Compound	Symmetry	Case	Method	Remark	Result
amorphous InGaZnO4 (a-InGaZnO4)	-	Zn atom (bonded to 4 O; 3.91 Å from the defect) at an O vacancy holding one H (charge +1; as H on metal; the missing O was bonded to 1 In and 3 Ga; nearest metals Ga at 2.0 Å, Ga at 2.3 Å, Ga at 2.4 Å, In at 2.5 Å and Ga at 3.7 Å)	r2SCAN	not checked against measurements; a learned potential made the glass; without the cell's charged background, about 0.2 eV higher per unit of positive charge; with the core hole its sign may differ	initial-state contribution to the Zn 1s binding energy shift from the average over Zn atoms in the defect-free film 0.29 eV; Zn 1s binding energy shift in the initial-state approximation, relative to the same atom without the defect 0.19 eV
NiAl	Pm-3m	Ti migration by the vacancy mechanism, on Ni's site, paired with a vacancy of Ni	PBEsol on r²SCAN geometries	not checked against measurements	solute–vacancy binding energy (positive = attractive) 0.18 eV
near-interfacial oxygen vacancy in the SiO2/Si(111) system	-	interface 2, depth 5.6 Å into a-SiO2, 2 silicon neighbors	TASK	one site in one model; the same calculation in HSE06 missed its lab check	effective correlation energy U (negative for negative-U behavior), charge state +1 -2.44 eV
an isolated pair of neutral Rh and Ta atoms	-	lowest electronic state found, classical scattering by the repulsive part of the potential, by centre-of-mass energy	scalar-relativistic PBE0	not checked against measurements	transport cross-section σtr at E = 100 eV 4.70 Å²; transport cross-section σtr at E = 300 eV 3.21 Å²; transport cross-section σtr at E = 1000 eV 1.93 Å²; transport cross-section σtr at E = 3000 eV 1.09 Å²
the reaction H2* → 2 H* on Rh(211) precovered with 15.0 H per nm²	-	1.07 nm² cell	harmonic transition-state theory on optB88-vdW//rev-vdW-DF2	the same calculation in rev-vdW-DF2 missed its lab check on clean surfaces' barriers; a pose with a barely broken bond is lower; an adsorbed state may be short-lived; only a state on top of the layer, and a chemisorbed one may have been missed; it may split as it lands; getting through the layer probably has a higher barrier	lg(k_fwd/s⁻¹) at 200 °C 8.7; lg(k_fwd/s⁻¹) at 300 °C 8.9; lg(k_fwd/s⁻¹) at 400 °C 9.0
originally pristine β-phase Si3N4(10-10) surface that has adsorbed 4.5 HF per square nanometer	-	removal of one surface atom as NH3(g), periodic surface cell, 1.32 nm² in area	rev-vdW-DF2//r²SCAN+rVV10	not checked against measurements; a rebuilt layer, which a real surface needn't reach; an upper bound	energy required for removal at the least strongly held site found, any ligands being taken from the surface 6.47 eV
Mo(110)/amorphous Al2O3/Mo(110) with an excess of 6.2 O atoms nm⁻²	-	O atom (bonded to 2 Al at 1.75 to 1.83 Å and 1 Mo at 2.17 Å; bonded to the added Mo; 3.7 Å into the amorphous Al2O3 from the electrode's outer plane) at Mo on Al's site (1.9 Å into the amorphous Al2O3 from the electrode's outer plane) in a stack	r²SCAN ΔSCF	atoms' shifts narrowly missed their lab check; one small model of the interface; the stack has a lower, rebuilt form; includes a wider rearrangement of the stack; the oxide's binding energies are probably too high	O 1s binding energy relative to the Fermi level, calibrated to one measured line 530.65 eV
the gas-phase dissociative ionization e⁻ + WF2Cl3 → WF2Cl2 + Cl⁺ + 2 e⁻	-	-	CCSD(T)//ωB97X-D3(BJ)	not checked against measurements	thermochemical reaction threshold ΔE(0 K) 16.23 eV
silicon	-	(F_i + Zn_Si) complex, charge 0, spin 1/2, about Cs symmetry, nucleus: Si with 4 Si at 2.35 to 2.36 Å, 3.68 Å from the atom with the most spin	HSE06	-	spin-up minus spin-down electron count in the atom's Voronoi cell 0.045 electrons; PAW-sphere s spin population of the atom 0.003 electrons; atomic p spin population ρp (PAW sphere) 0.018 electrons; d-orbital spin population in the atom's PAW sphere 0.001 electrons
dissociative electron attachment to gas-phase CrOBr yielding CrBr⁻ + O	-	-	r²SCAN-D4//ωB97X-D3(BJ)	not checked against measurements; a ground state's spin is unsure	thermochemical reaction threshold ΔE(0 K) 3.89 eV
diamond (carbon)	-	(V_C + O_C) complex, charge 0, spin 1, about C3v symmetry, nucleus: C with 4 C at 1.53 to 1.55 Å, 2.44 Å from the atom with the most spin, mean of 3 alike	HSE06	-	smallest-magnitude principal value of the ¹³C hyperfine tensor 11.5 MHz; principal ¹³C hyperfine coupling constant of intermediate magnitude 11.7 MHz; largest-magnitude principal value of the ¹³C hyperfine tensor 17.0 MHz; core-polarization contribution to the ¹³C isotropic hyperfine coupling constant -1.63 MHz
the gas-phase reaction GaMe3(NCMe) → GaMe3 + MeCN	-	NCMe: acetonitrile	CCSD(T)//PBE0-D3(BJ)	-	bond dissociation enthalpy (BDE) at 298 K 43.0 kJ/mol
scandium-doped wurtzite GaN (16.7% of cation sites)	-	Ga40Sc8N48 SQS (one configuration), (0001) film strained biaxially by -3%, homogeneous +P to -P or reverse switching through the layered hexagonal structure	HSE06 on r²SCAN+rVV10 geometries	not checked against measurements	energy barrier for polarization reversal 589.3 meV per formula unit
α-quartz SiO2(0001) with 9.7 geminal silanols per nm²	-	etch step (*O)2SiF2 + HF(g) + H2O(g) → (*O)SiF3 + *OH + H2O(g) (HF breaking the Si-O back bond, with H2O as the proton's relay), 1.44 nm² cell	ωB97M-V//r²SCAN+rVV10 with a CCSD(T) cluster correction	r2SCAN+rVV10 missed its lab check on barriers; a higher saddle may lie on the way; a lower path may exist; the saddle covers only a later part of the step	forward activation barrier starting from the adsorbed reactant 1.27 eV; ΔETS (relative to the separated reactants) 0.10 eV
monoclinic (P21/c) HfO2 with La on 9.38% of the cation sites and P on 9.38% of the cation sites	-	stress-free, one quasi-random Hf26La3P3O64 cell	r²SCAN+rVV10	-	one third of the trace of the static dielectric tensor at fixed strain 19.1; ε_min^S (static, smallest principal value) 16.4; intermediate principal clamped static permittivity ε^S 19.2; highest principal component of the static clamped-strain permittivity 21.7
substitutional Cl on the O site in amorphous Ga-Zn-O (Ga:Zn = 2:1)	-	O site, pre-defect bonds to Ga of 1.87/1.90/1.94 Å, EF = EC, vs. ½Cl2 and ½O2	r2SCAN	a learned potential made the glass; not checked against measurements; one site in one model	energy of formation for charge state +1 2.65 eV; energy of formation for charge state -1 3.41 eV
amorphous In-Ga-Zn oxide (In:Ga:Zn = 2:1:1)	-	O atom (bonded to 2 In and 1 Ga at 1.80 to 2.20 Å), defect-free, quenched sample 2	LAK on r²SCAN geometries	such values missed their lab check; a learned potential made the glass	C_Q (e²qQ/h) of ¹⁷O 4.34 MHz
NiAs-type platinum monobismuthide	P6_3/mmc	-	PBEsol	not checked against measurements	SF, summed over both spins 31.4 Å⁻²; vF (Fermi-surface average) 10.1 ×10⁵ m/s; DOS at EF 0.453 states/(eV atom)
titanium nitride	Fm-3m	freestanding 0.64-nm-thick (100)-oriented thin film, 3 atomic layers thick, top surface covered by an ordered oxygen overlayer at 5.6 atoms nm⁻², T = 300 K, current ∥ [011]	PBEsol on rescaled r²SCAN geometries	not checked against measurements; partly reconstructed from the ideal cut	G_ball/W (ΔEF = -0.2 eV) 5.83 G₀/nm; G_ball/W (ΔEF = -0.1 eV) 6.27 G₀/nm; G_ball/W (ΔEF = +0.1 eV) 6.46 G₀/nm; G_ball/W (ΔEF = +0.2 eV) 6.64 G₀/nm
addition channel of the gas-phase MoO2Br2 + CH4 reaction leading to Mo(CH3O)(OH)Br2	-	-	CCSD(T)//ωB97X-D3(BJ)	not checked against measurements	ΔH of reaction at 298 K 142.2 kJ/mol
Al3Sc	Pm-3m	Zr on Sc's site at the antiphase boundary on (111), with a shift of 1/2[1-10]	PBEsol on r²SCAN geometries	not checked against measurements	E_seg at the site nearest the fault plane, negative for binding -0.071 eV
O vacancy in a sandwich of monoclinic HfO2(010) between Pt(111) electrodes	-	interface 1, 2.1 Å from the electrode's outermost plane, site bonded to 2 Hf and 1 Pt, 9.4×10¹³ /cm²	HSE06	one site in one model; run without spin	defect-to-electrode electron transfer (Bader charge analysis) 0.91
Ir(111)-(2×2) with 0.25 ML of O in fcc sites	-	surface O atom (bonded to Ir, and to C of the adsorbate; 0.8 Å above the adsorbate-free surface's top heavy atom) beside intact adsorbed benzene, adsorbate coverage of 0.98 per nm²	PBEsol ΔSCF on r²SCAN+rVV10 geometries	its lab check passed, but had no case like this; a bond of the surface opens	O 1s binding energy (referenced to the Fermi level, calibrated to one measured line) 529.88 eV
amorphous In-Zn-O with In:Zn = 1:3	-	O atom (bonded to 3 In and 1 Zn; 3.19 Å from the defect) at an O vacancy (charge +2; the missing O was bonded to 2 In and 2 Zn; nearest metals In at 2.1 Å, Zn at 2.6 Å, Zn at 2.6 Å, In at 2.7 Å and Zn at 3.2 Å)	r2SCAN	such values missed their lab check; a learned potential made the glass; includes a lasting rearrangement of the glass	C_Q (e²qQ/h) of ¹⁷O 3.75 MHz; asymmetry parameter of the nuclear quadrupole interaction 0.17
carbon–calcium neutral-atom pair in isolation	-	unrestricted formalism, lowest electronic state obtained	scalar-relativistic r²SCAN	-	net number of unpaired electrons at 2 Å 4
SiMe3(NEt2) adsorbed on Mo(110), with half a layer of O in threefold hollows (2×1)	-	coverage 0.89 per nm², intact	r²SCAN+rVV10	-	deformation energy of the surface 0.02 eV; distortion energy of the adsorbate, E_dist,ads 0.14 eV; interaction energy of adsorbate and substrate frozen in their adsorbed geometries -1.13 eV; adsorption energy contribution from nonlocal vdW correlation -0.70 eV
gas-phase dissociative ionization e⁻ + BMeEt → BEt + CH3⁺ + 2 e⁻	-	-	B2GP-PLYP-D3(BJ)//ωB97X-D3(BJ)	not checked against measurements	thermochemical reaction threshold ΔE(0 K) 13.06 eV
hydrogen abstraction from H2O* by acac*, yielding OH* and Hacac*, on Ni(111)	-	Hacac: acetylacetone (enol), acac: acetylacetonate	RPBE//rev-vdW-DF2	-	E_act vs. separately adsorbed reactants 0.37 eV
aqueous Si–O bond-breaking reaction between H2O and Si(OH)3-OGe(OH)3 (a molecular model of the oxide of SiGe)	-	associative pathway in pure water, 3 extra explicit H2O	ωB97M-V/C-PCM//B3LYP-D4	this method missed its lab check; the change with temperature is unreliable	per-bond log10 TST rate (rate in s⁻¹) in water alone at T = 80 °C -1.7; per-bond log10 TST rate (rate in s⁻¹) in water alone at T = 160 °C -1.1
adsorbate-free W (110) facet	-	C atom (bonded to H, 2 C and Ru; one of 3 alike) of intact adsorbed (2,4-dimethylpentadienyl)(ethylcyclopentadienyl)ruthenium, adsorbate coverage of 0.88 per nm²	r²SCAN+rVV10	partly dissociated, with a bond stretched by over 18%	C-H bond distance 1.08 Å; length of the shortest carbon–carbon bond 1.42 Å; maximum C–C bond length 1.44 Å; C-Ru bond distance 2.11 Å; height relative to the topmost heavy atom of the surface before adsorption 3.7 Å
step c-[CCH2CCHCHCHCHCH](ad) → c-[CCCH2CCHCHCHCH](ad) + H(ad) on the Si-terminated (011) facet of PtSi (b < a < c)	-	-	optB88-vdW//rev-vdW-DF2	not checked against measurements	ΔEr (each adsorbed species calculated separately) 0.46 eV
amorphous In-Ga-O with In:Ga = 2:1	-	In atom (bonded to 6 O at 2.10 to 2.43 Å) (the lower in coupling of 2 such), quenched structure 1, no defects	LAK on r²SCAN geometries	such values missed their lab check, which had only other elements; a learned potential made the glass	nuclear quadrupole interaction constant C_Q(¹¹⁵In) -262 MHz